Compound, Space group, Theory, Result
Cu2MnTe3, "Fdd2, No. 43", r²SCAN, average volume per atom 27 A^3/atom
germanium diselenide (GeSe2), "Fdd2, No. 43", r²SCAN, "largest eigenvalue of κ_lat (r2SCAN, phonon BTE, T = 300 K) 0.56 W m⁻¹ K⁻¹"
NaAlF4, Cmcm, r²SCAN, density ρ 2.95 g/cm3; decomposition energy (negative if stable) 2 meV atom⁻¹; cohesive energy 4.98 eV/atom
AsBBaO5, "P3_121, No. 152", HSE, enthalpy of formation -2.3 eV/atom